First-principles data

## cubic Zr4Ir7Ge6 [#229]
WC results
density of states within about 0.4 eV of the Fermi level: 0.309 states/eV per atom